DFT results

[r2SCAN ΔSCF] In-Zn-O in the amorphous phase (In:Zn at. ratio 5:1), In atom (neighbours O at 2.13, 2.20, 2.23, 2.23, 2.28 and 2.39 Å; nearest metal Zn at 2.87 Å; 2.4 Å from the defect) at an O vacancy (charge +2; the missing O was bonded to 4 In; nearest metals In at 1.8 Å, In at 2.4 Å, In at 2.9 Å, In at 3.0 Å and Zn at 3.2 Å) (remark: not checked against measurements; a learned potential made the glass; without the cell's charged background, about 0.2 eV higher per unit of positive charge): ΔBE(In 3d) relative to the In mean in the defect-free film = 0.25 eV
[ωB97X-D3(BJ)] product complex of the gas-phase ligand exchange Mo((CH3)3CN)2Cl2 + Al(CH3)3 → Mo((CH3)3CN)2(CH3)Cl + Al(CH3)2Cl, singlet state: entropy difference ΔS vs. free reactants (298 K, 1 bar) = -214.6 J/(mol K), N···Al separation in the additional bonding contact between the reactants = 1.97 angstrom, Mayer bond order (MBO) of the additional N–Al bond linking the reactants = 0.57, total Hirshfeld charge of the reactant 1 fragment = 0.15 e
[r2SCAN+rVV10] polar o-phase (Pca21) ZrO2 (001) film with 6 layers of metal ions and vacuum on both sides, polar c axis, 1 H2O adsorbed on each surface per 27 Å² cell, surfaces labeled by the as-cut polarization (remark: not checked against measurements; the film left that phase as it relaxed, and what it became depends on the search): Δd_1,2/d_bulk (cation layers counted from the positive-polarization face) = 3.7 %
[r2SCAN with HSE06 band edges] bromellite (BeO), Ar interstitial (Ar(i)) (remark: the carriers may be the host's own; a lower state may be missing; a further charge may be stable; the guest may have taken a host atom's site): most positive stable charge = 2 e
[r2SCAN+rVV10//rev-vdW-DF2] elementary step HCOOH* → COOH* + H* on EtCp-covered Rh(111) (1.9 EtCp nm⁻²), 1.57 nm² surface supercell (remark: the same calculation in rev-vdW-DF2 missed its lab check on clean surfaces' barriers; any barrier to entering the layer is left out; the slab's lower magnetic state isn't used): saddle-point energy with respect to the gaseous reactant = -0.44 eV
[r2SCAN+rVV10] adsorbate-free (10-10) surface of wurtzite-type ZnO, reaction ZnEt2 → ZnEt* + Et* (dissociative adsorption), surface cell area 1.34 nm²: Bader atomic charge Q(O) of the reacting atom in the transition-state structure = -1.26 e, Bader atomic charge Q(C) of the reacting atom in the transition-state structure = -0.36 e
[HSE06 hybrid DFT] H interstitial adjacent to the In-terminated InAs(001)/HfO2 interface, 1.3 Å into the InAs from interface 1, the upper cation-terminated (001) face of InAs against HfO2, bonded to 1 O at charge +1, bonded to 1 O at charge -1, Fermi level at the VBM of InAs, against H2 molecules (remark: one site in one model; the H stays a proton, with its electrons on the stack's own atoms; its depth differs with its charge; not checked against measurements): formation energy of the -1 charge state = 0.67 eV
[r2SCAN+rVV10] bare β-Si3N4(0001), surface Si atom (bonded to 3 N, and to O of the adsorbate; 0.2 Å below the adsorbate-free surface's top heavy atom) beside intact adsorbed HCOOH, coverage 0.67 per nm² (remark: the surface is metastable, as it has a lower form; at best metastable, as a reacted form is lower): d_min(Si–N) = 1.63 angstrom, max. Si-N bond distance = 1.83 angstrom, silicon–oxygen bond distance to the adsorbate = 1.65 angstrom
[r2SCAN on HSE06 geometries] zinc-blende GaAs (F-43m), Mg–vacancy defect pair (MgGa–VAs), charge +1, spin 1/2, about C3v symmetry, nucleus: Ga with 3 As at 2.42 to 2.43 Å, with the most spin, mean of 3 alike (remark: this charge is never the stable one; not fully relaxed; the isotropic part lacks core polarization; in a test radical the isotropic part was over 25% off the all-electron value): gallium-69 contact hyperfine constant = 66.6 MHz, Ga-69 dipolar hyperfine constant A_dip (A∥ = A_iso + 2A_dip) = 31.5 MHz
[PBEsol ΔSCF on r2SCAN+rVV10 geometries] zinc-blende ZnS(110), with one H2S for each top Zn, a third of them split into SH and H, C atom (in C2H5Zn; bonded to 2 H, C and Zn) of the adsorbed product of the step S-H* + ZnEt2 → S-ZnEt* + C2H6, coverage 0.82 per nm² (remark: its lab check passed, but had no case like this; the surface is metastable, as it has a lower form; the product may have lower forms): binding energy Eb of the carbon 1s level with respect to the vacuum level of the surface without adsorbates (calibrated to one measured line) = 287.64 eV
[PBEsol on HSE06 geometries] w-AlN, B–Ca defect pair (BAl–CaAl), charge +1, spin 1, about C1 symmetry, nucleus: B with 3 N at 1.45 to 1.54 Å, part of the defect, 2.82 Å from the atom with the most spin: ¹¹B isotropic HFCC = 0.85 MHz, ¹¹B anisotropic hyperfine constant b (A∥ = a + 2b) = 0.33 MHz, nuclear quadrupole coupling constant of ¹¹B = 3.20 MHz, local spin population from Voronoi analysis = 0.003 electrons
[rev-vdW-DF2//r2SCAN+rVV10] Si(OEt)4 adsorbed on GaN(0001), with OH on three in four of the top Ga atoms and H2O on the rest, coverage 0.95 per nm², intact (remark: not checked against measurements; the slab has an unscreened polarization field; the surface is metastable, as it has a lower form): binding energy to the surface (negative if bound) = -0.89 eV
[r2SCAN meta-GGA] In-Ga-O in the amorphous phase (In:Ga at. ratio 1:1), O atom (bonded to 2 In and 2 Ga; to 3 In and 1 Ga without the defect; 2.70 Å from the defect) at interstitial H (charge -1; as H on metal; nearest metals In at 1.8 Å, In at 2.1 Å, Ga at 2.7 Å, In at 3.2 Å and Ga at 3.4 Å) (remark: such values missed their lab check; a learned potential made the glass; usually not the lowest form at this charge; includes a lasting rearrangement of the glass): ¹⁷O quadrupolar coupling constant C_Q = 2.57 MHz, electric field gradient asymmetry parameter = 0.21
[r2SCAN meta-GGA] amorphous oxide with a metal composition of In:Ga:Zn = 10:1:1, O atom (bonded to 2 In, 1 Ga and 1 Zn at 1.84 to 2.27 Å), defect-free, melt-quenched sample 5 (remark: such values missed their lab check; a learned potential made the glass): ¹⁷O quadrupolar coupling constant C_Q = -3.60 MHz, electric field gradient asymmetry parameter = 0.59
[HSE06 hybrid DFT] 4H-SiC, C–Mg defect pair (CSi–MgSi), 4H polytype, charge 0, spin 1, on the hexagonal site of Si and the quasi-cubic site of Si, about C1 symmetry, nucleus: Si with 4 C at 1.85 to 1.88 Å, 1.85 Å from the atom with the most spin (remark: the ground state is unsure; the isotropic part lacks core polarization): ²⁹Si A-tensor principal component of least magnitude = 27.7 MHz, intermediate-magnitude principal value of the ²⁹Si hyperfine tensor = 28.4 MHz, silicon-29 hyperfine interaction along the principal axis of strongest coupling = 29.7 MHz
[ωB97M-V/SMD//B3LYP-D4 with no outer waters] [RuO(SO4)(H2O)4] (solvent: water), octahedral, triplet, ligand bound by 1 sulfuryl O; ligand, in any protonation state: sulfate: IAO net charge q(Ru) = 1.45 e, sum of IAO partial charges over the atoms of the SO4 ligand = -1.49 e, mean IAO fragment charge per aquo ligand = 0.16 e, oxo oxygen partial charge from intrinsic atomic orbital analysis = -0.61 e, max q_IAO(H) = 0.449 e, Ru atomic spin density = 1.18
[DD-RSH-CAM] ordered Mg0.125Zn0.875Se (F-43m), Zn-site Ti (TiZn), alloy with ordered site occupancy, 4b crystallographic site with 4 adjacent selenium atoms, 2.47 Å away on average: d_min(Ti–Se), q = +2 = 2.40 angstrom, magnitude of the Ti displacement from its lattice site for defect charge +2 = 0.02 angstrom, d_min(Ti–Se), q = +1 = 2.49 angstrom, magnitude of the Ti displacement from its lattice site for defect charge +1 = 0.03 angstrom, d_min(Ti–Se), q = 0 = 2.58 angstrom, magnitude of the Ti displacement from its lattice site for defect charge 0 = 0.01 angstrom
[LAK ΔSCF on r2SCAN geometries] glassy In2O3, In atom (with a share of the trapped electrons; neighbours O at 2.06, 2.15, 2.28 and 2.52 Å; nearest metal In at 2.83 Å; 3.98 Å from the defect) at interstitial H (charge -1; as a hydroxyl; nearest metals In at 2.6 Å, In at 2.7 Å, In at 2.9 Å, In at 3.2 Å and In at 3.2 Å) (remark: not checked against measurements; a learned potential made the glass; metals trap two of the electrons, and in HSE06 such forms are almost never as stable as charge +1; includes a lasting rearrangement of the glass; without the cell's charged background, about 0.2 eV higher per unit of positive charge): ΔBE(In 3d) relative to the In mean in the defect-free film = -0.11 eV
[RPBE//r2SCAN+rVV10] α-cristobalite SiO2(101) with 4.9 single silanols per nm², reaction O-Sn(NMe2)2(OH)* + H2O → O-Sn(NMe2)(OH)2* + HNMe2 (co-reactant's ligand exchange; following O-H* + Sn(NMe2)4 → O-Sn(NMe2)3* + HNMe2 and then O-Sn(NMe2)3* + H2O → O-Sn(NMe2)2(OH)* + HNMe2; the grafted Sn is bonded to one O of the surface), 1.63 nm² cell (remark: not checked against measurements): E_ads before reaction (negative = bound) = -0.44 eV, E_rxn (non-interacting reactants to non-interacting products) = -0.61 eV, reaction energy ΔE from non-interacting reactants to adsorbed products, desorption not included = -0.86 eV, volatile by-product desorption energy = 0.25 eV
[HSE06 hybrid DFT] a Ge dangling bond (backed by two Ge and one Si) near the interface of SiO2 on relaxed Si0.25Ge0.75(001), 0.5 Å into the Si0.25Ge0.75 from interface 2, total charge 0, reaction: Ge-H → bare Ge + H on a nearby anion (remark: one path at one site in one model; this method missed its lab check): activation barrier in the forward direction = 2.69 eV, activation energy for the reverse reaction, Ea,r = 0.93 eV, reaction energy ΔEr (EFS − EIS) = 1.77 eV
[LAK with a full core hole on r2SCAN geometries] amorphous In-Ga-Zn oxide (In:Ga:Zn = 1:4:1), O atom (neighbours Ga at 1.84 Å (which has 4 O), Zn at 1.88 Å (4 O), Ga at 1.93 Å (5 O)), defect-free, quenched sample 4, 1 eV broadening, energy scale calibrated to ZnO's measured peak (remark: not checked against measurements; a learned potential made the glass): absolute height of the 1st of 4 peaks in the oxygen K-edge absorption spectrum = 1.10 Mb, oxygen K-edge photoabsorption cross section at peak 2 of 4 = 1.00 Mb, absolute height of the 3rd of 4 oxygen K-edge absorption peaks = 0.56 Mb, O K-edge absorption cross section at the 4th of 4 peaks = 0.44 Mb
[HSE06 hybrid DFT] ordered Hf0.5Zr0.5O2 (Pc), Y–vacancy defect pair (YZr–VO), polar orthorhombic phase, Hf and Zr in alternate (001) planes, charge 0, spin 1/2, on the O site with 1 Hf and 2 Zr at a mean 2.11 Å, about C1 symmetry, nucleus: Y with 7 O at 2.20 to 3.00 Å, part of the defect, 3.82 Å from the atom with the most spin (remark: the isotropic part lacks core polarization): ⁸⁹Y principal hyperfine coupling constant (smallest in magnitude) = -64.8 MHz, intermediate-magnitude principal value of the ⁸⁹Y hyperfine tensor = -65.3 MHz, largest-magnitude principal value of the ⁸⁹Y hyperfine tensor = -83.3 MHz
[r2SCAN ΔSCF on r2SCAN+rVV10 geometries] fluorinated monoclinic HfO2(-111), with 18.3 F per nm², C atom (bonded to H, O and 2 C) of intact adsorbed AlMe2(OiPr), coverage 0.76 per nm² (remark: its lab check passed, but had no case like this; the surface is metastable, as it has a lower form; a bond of the surface opens): binding energy Eb of the carbon 1s level with respect to the vacuum level of the surface without adsorbates (calibrated to one measured line) = 293.83 eV
[RPBE//rev-vdW-DF2] Al(CH3)3 adsorbed on an Al/Ni-terminated NiAl(110) slab already carrying 3.0 Me-amd per nm², 1.64 nm² cell, Me-amd: N,N'-dimethylacetamidinate (remark: the same calculation in rev-vdW-DF2 missed its lab check on clean surfaces): ΔE_ads (negative for stable adsorption) = 0.32 eV
[r2SCAN ΔSCF] amorphous In-Ga oxide (In:Ga = 1:2), In atom (with a share of the trapped electrons; neighbours O at 2.12, 2.18, 2.20 and 2.26 Å; nearest metal In at 2.92 Å; 3.71 Å from the defect) at interstitial H (charge -1; as a hydroxyl; nearest metals In at 2.5 Å, In at 2.5 Å, In at 2.5 Å, Ga at 2.9 Å and Ga at 3.1 Å) (remark: not checked against measurements; a learned potential made the glass; metals trap two of the electrons, and in HSE06 such forms are almost never as stable as charge +1; includes a lasting rearrangement of the glass; without the cell's charged background, about 0.2 eV higher per unit of positive charge): ΔBE(In 3d) relative to the In mean in the defect-free film = -0.29 eV
[spin-polarized r2SCAN+rVV10 on geometries relaxed without spin] shorted capacitor of polar (Pca21) Hf0.5Zr0.5O2 (001) on Ti-ended TiN(111) and under Ta(110), 8 cation planes thick, ordered alloy, rock-salt TiN and bcc Ta strained to fit the film, abrupt single-domain model, polarization counted from cubic fluorite (remark: not checked against measurements): [E(P↑) − E(P↓)]/A = -0.27 J/m^2
[LAK on r2SCAN geometries] α-Ga2O3 (R-3c) with Hf/(Hf+Ga) = 3.12% (1.3×10²¹ cm⁻³), periodically repeated neutral dopants, lattice constants fixed at the undoped r2SCAN values, no SOC (remark: the same calculation in HSE06 missed its lab check): calculated ΔEg on doping (host-like band edges) = 0.110 eV
[rev-vdW-DF2] lone Al adatom on free-standing phosphorene-like (puckered) monolayer GeSe (remark: the same atoms are lower as another defect; its spin or shape changed in this method; such values missed their lab check): transition level ε(+1/0) measured from the VBM = 0.89 eV, transition level ε(+1/0) measured down from the CBM = 0.29 eV, (+1/0) charge transition level relative to the vacuum level = -3.82 eV, transition level ε(0/-1) measured from the VBM = 0.68 eV, transition level ε(0/-1) measured down from the CBM = 0.51 eV, (0/-1) charge transition level relative to the vacuum level = -4.03 eV
[B2GP-PLYP-D3(BJ)//ωB97X-D3(BJ)] gas-phase ion-pair formation e⁻ + GaH(NMe2) → GaH⁻ + NMe2⁺ (rearranged) + e⁻ (remark: not checked against measurements): thermodynamic energy threshold E_thr at 0 K = 7.40 eV
[HSE06 hybrid DFT] MgO (Fm-3m), C on O's site, net spin 3 μB at charge +1 and 2 μB at charge 0 (remark: such values missed their lab check): reorganisation energy λ for q = +1, starting at the q = 0 equilibrium geometry = 1.16 eV, SHR in charge state +1, from the geometry of charge state 0 = 18, effective mode energy in charge state +1, one-dimensional +1/0 configuration coordinate = 56 meV, reorganisation energy λ for q = 0, starting at the q = +1 equilibrium geometry = 1.22 eV, SHR in charge state 0, from the geometry of charge state +1 = 18, effective mode energy in charge state 0, one-dimensional +1/0 configuration coordinate = 59 meV
[ωB97M-V/SMD//B3LYP-D4] aqueous reaction of the OH⁻ ion with MoO2(OH)-NHMoO2OH (a model cluster for the oxidised surface of molybdenum nitride) that breaks the Mo–N bond, 3 additional explicit water molecules, 1 M etchant, hydrolysis (remark: this method missed its lab check; the metal has fewer neighbors than in many solids, so may react far more easily than its film; the metal may hold too few waters; ωB97M-V's barriers on metals are below measured ones; forms with a further bridge, which can be much lower, were left out): Gibbs free energy barrier at 25 °C (largest rise from the reactants or any preceding minimum) = 3.1 kJ mol⁻¹, log10 of the Eyring rate constant per bond (s⁻¹) at 25 °C and 1 M etchant = 12.2
[r2SCAN+rVV10] La-P co-doped m-Hf0.5Zr0.5O2 (P21/c), 9.38 cat% La and 9.38 cat% P, fully relaxed, single Hf13Zr13La3P3O64 SQS: CN_eff(P) = 4.0, mean P bond length = 1.558 angstrom, CN_eff(O) = 2.7, mean O bond length = 2.018 angstrom